Simulation summary

compound	space group	case	functional	remark	result	experiment
Al3Au2Y	P6/mmm, No. 191	Zn-on-Al substitution (Zn(Al)), 1/18 substitution	r2SCAN	-	cell parameter a 5.487 Å; cell length c 4.260 Å; avg. dopant–NN distance (8 neighbors) 2.683 Å; ΔV_atom/V_atom -0.310 %	-
WMoRh2	Pmm2	neutral W vacancy, 32-atom cell, from the pure elements	PET-OMAD-S (machine-learned potential)	-	formation energy 2.51 eV	-
Ge2Hf3Pd4Si2	C2/m, No. 12	neutral Si-on-Pd antisite (Si(Pd)), calculated in a cell of 33 atoms	r2SCAN	-	N(E) within ~0.4 eV of E_F 0.360 states/eV per atom	-
K2Sb2SeTe3	P1	neutral H interstitial, 32-atom cell, from the pure elements	HSE06	doubtful: it includes the strain energy of another functional's geometry	formation energy 1.26 eV	-
Ta5Tl3	Cmmm, No. 65	-	PET-OMat-S (machine-learned potential)	-	Hill shear modulus 51.03 GPa; VRH Young's modulus 137.2 GPa; highest Gamma-point phonon wavenumber of the calculated cell 163.6 1/cm; VRH Poisson's ratio 0.344; v_L (polycrystal) 3.670 km s⁻¹; isotropic aggregate V_S 1.790 km s⁻¹	-
Cs3H2F	Immm	(001) surface, 19.6 Å film	r2SCAN	-	specific surface energy 0.23 J/m2	-
Sc2CrH6	Fm-3m	(111) surface, 15.0 Å film	PBEsol	-	specific surface energy 1.10 J/m2	-
S3SbY(010) surface	P21/m, No. 11	10.1 Å slab	PBEsol	-	CBM depth below vacuum 3.50 eV	-
NbPd2Pt4(110) surface	C2/m, No. 12	10.7 Å slab	HSE12	-	work function φ 5.07 eV	-
hcp Cu	-	-	r2SCAN	-	cell parameter a 2.534 Å; cell length c 4.135 Å; density ρ 9.180 g/cm³; avg. NN distance r_NN 2.533 Å; average distance between Cu and its 12 nearest neighbours 2.533 Å	Cu (cubic, Fm-3m): density = 8.93 g/cm³ (298 K)
Ni2SnZr2(100) surface	P42/mnm, No. 136	7.0 Å slab	r2SCAN	-	specific surface energy 1.97 J/m2	-
Al10Cu4Ru	I4/mmm, No. 139	-	optB88-vdW	-	N(E) within ~0.4 eV of E_F 0.369 states/eV per atom	-
Mn5Si3-type Si3Y5	-	-	LDA	-	N(E) within ~0.4 eV of E_F 0.696 states/eV per atom	-
Ga3InSe3Te	P3m1, No. 156	Sb-on-Se substitution (Sb(Se)) (site 2 of 3), 1/12 substitution	r²SCAN+D3(BJ)	-	energy of substitution 1.67 eV	-
InLa3Mg2	C2/m, No. 12	Tl-on-In substitution (Tl(In)), 1/4 substitution	HSE06	-	N(E) within ~0.4 eV of E_F 0.789 states/eV per atom	-
As2Nb	C2/m, No. 12	-	PBEsol	-	calculated E_LUMO − E_HOMO 0.000 eV	-
Mg3MoO6	R3, No. 146	neutral Mg vacancy (V(Mg)) (site 3 of 3), pure-element reservoirs, 70-atom supercell	OFR2	doubtful: it includes the strain energy of another functional's geometry	formation energy 8.00 eV	-
BeCN2	I-42d	Sb substituting for Be, 1 in 12	PBEsol	-	energy of substitution 5.38 eV	-
Mg14SiZn	P-6m2, No. 187	neutral Mg vacancy (V(Mg)) (next to 10 Mg and 2 Si), calculated in a cell of 32 atoms	HSE06	-	N(E) within ~0.4 eV of E_F 0.353 states/eV per atom	-
Al2InP3	C2/m, No. 12	-	PET-OMAD-S (machine-learned potential)	-	E_form -0.23 eV/atom	-
AuO2Y(11-20) surface	R-3m, No. 166	12.4 Å slab	r²SCAN+D3(BJ)	-	CBM depth below vacuum 1.71 eV	-
B6Sc2Ti	P6/mmm, No. 191	-	r2SCAN	-	calculated electronic band gap 0.00 eV	-
Al2Ca2Se5	P-3m1, No. 164	neutral Ca vacancy (V(Ca)), calculated in a cell of 36 atoms	r²SCAN+D3(BJ)	-	mean outward displacement of first-shell atoms from the defect site -0.079 Å; largest host-atom relaxation distance 0.193 Å	-
CrPd2O6	C2/m	sheet, 1 layer	N12	doubtful: it includes the strain energy of another functional's geometry	E_form -0.69 eV/atom	-